Computed values

Crystal  Symmetry  Case  Theory  Density of states within about 0.2 eV of the Fermi level [states/eV per atom]
B1 W2  I4/mcm  biaxial ε_∥ = -0.75%, (110) plane  HSE06  0.430
Zn1 Zr3  Cmcm  in the unit cell of MgZr3  r2SCAN  1.297